{"compound": "Br adsorbed on clean Al(111), coverage 4.8 nm⁻²", "system": "reaction HBr(g) → Br(surface) + 1/2 H2(g), 0.83 nm^2 surface supercell", "method": "RPBE//r²SCAN+rVV10", "remark": "r2SCAN+rVV10 missed its lab check; a rebuilt layer, which a real surface needn't reach", "coverage-averaged reaction energy, 0 → this coverage [eV]": -0.97}
{"compound": "F adsorbed on clean Mo(110), coverage 21.5 nm⁻²", "system": "reaction HF(g) → F(surface) + 1/2 H2(g), 0.84 nm^2 surface supercell", "method": "RPBE//r²SCAN+rVV10", "remark": "r2SCAN+rVV10 missed its lab check; a rebuilt layer, which a real surface needn't reach", "coverage-averaged reaction energy, 0 → this coverage [eV]": -0.53}
{"compound": "Cl adsorbed on clean Cu(100), coverage 11.8 nm⁻²", "system": "reaction Cl(g) → Cl(surface), 1.01 nm^2 surface supercell", "method": "rev-vdW-DF2//r²SCAN+rVV10", "remark": "r2SCAN+rVV10 missed its lab check; a rebuilt layer, which a real surface needn't reach", "coverage-averaged reaction energy, 0 → this coverage [eV]": -3.01}
{"compound": "initially bare Si(100), with buckled dimers (p(2×2)), after adsorbing 1.7 HBr per nm²", "system": "reaction HBr(g) → HBr(surface, split or whole), 1.18 nm² cell", "method": "rev-vdW-DF2//r²SCAN+rVV10", "remark": "r2SCAN+rVV10 missed its lab check on metals", "coverage-averaged reaction energy, 0 → this coverage [eV]": -2.76, "average reaction energy from 0.8 per nm² to this coverage [eV]": -2.80}
{"compound": "α-MoO3(010) (initially bare) after replacement of 1.5 O/nm² with 2 F per O", "system": "reaction O(surface) + 2 HF(g) → 2 F(surface) + H2O(g), 1.29 nm^2 surface supercell", "method": "rev-vdW-DF2//r²SCAN+rVV10", "remark": "not checked against measurements; the slab may be too thin", "coverage-averaged reaction energy, 0 → this coverage [eV]": -0.19, "average reaction energy from 0.8 per nm² to this coverage [eV]": -0.53}
{"compound": "initially bare Ru(10-10), after adsorbing 17.4 O per nm²", "system": "reaction 1/2 O2(g) → O(surface), 0.92 nm² cell", "method": "r²SCAN+rVV10", "remark": "this method missed its lab check; a rebuilt layer, which a real surface needn't reach; r2SCAN+rVV10's magnetism here may be an artefact", "coverage-averaged reaction energy, 0 → this coverage [eV]": -2.15, "average reaction energy from 13.1 per nm² to this coverage [eV]": -1.29}
{"compound": "H adsorbed on clean Ir(100), coverage 0.9 nm⁻²", "system": "reaction H(g) → H(surface), 1.18 nm^2 surface supercell", "method": "RPBE//r²SCAN+rVV10", "remark": "r2SCAN+rVV10 missed its lab check", "coverage-averaged reaction energy, 0 → this coverage [eV]": -2.79}
{"compound": "initially bare bixbyite In2O3(111), after replacing 6.8 O per nm² by S", "system": "reaction O(surface) + H2S(g) → S(surface) + H2O(g), 1.78 nm^2 surface supercell", "method": "(RPA+rSE)@PBEsol//r²SCAN+rVV10", "remark": "not checked against measurements", "coverage-averaged reaction energy, 0 → this coverage [eV]": -0.55}
{"compound": "monolayer MoS2 with 2.9 × 10¹⁴ cm⁻² of its sulfur atoms replaced by chlorine", "system": "reaction S(surface) + HCl(g) + 1/2 H2(g) → Cl(surface) + H2S(g), 1.40 nm^2 surface supercell", "method": "RPBE//r²SCAN+rVV10", "remark": "not checked against measurements", "coverage-averaged reaction energy, 0 → this coverage [eV]": 1.75, "average reaction energy from 1.4 per nm² to this coverage [eV]": 1.67}
{"compound": "initially bare MgO(100), after replacing 2.8 O per nm² by 2 Cl each", "system": "reaction O(surface) + Cl2(g) → 2 Cl(surface) + 1/2 O2(g), 1.41 nm^2 surface supercell", "method": "rev-vdW-DF2//r²SCAN+rVV10", "remark": "not checked against measurements; a rebuilt layer, which a real surface needn't reach", "coverage-averaged reaction energy, 0 → this coverage [eV]": -0.29}
{"compound": "hydroxylated monoclinic HfO2(-111), with 2.3 terminal OH and 2.3 bridging OH per nm², after replacing 3.1 OH per nm² by Cl", "system": "reaction OH(surface) + 1/2 Cl2(g) → Cl(surface) + 1/2 O2(g) + 1/2 H2(g), 1.31 nm² cell", "method": "HSE06//r²SCAN+rVV10", "remark": "not checked against measurements", "coverage-averaged reaction energy, 0 → this coverage [eV]": 1.26}
{"compound": "rearranged form of bare C54-TiSi2(001), after adsorbing 23.0 H per nm²", "system": "reaction 1/2 H2(g) → H(surface), 1.57 nm^2 surface supercell", "method": "r²SCAN+rVV10", "remark": "not checked against measurements; a rebuilt layer, which a real surface needn't reach", "coverage-averaged reaction energy, 0 → this coverage [eV]": -0.14, "average reaction energy from 15.3 per nm² to this coverage [eV]": -0.05}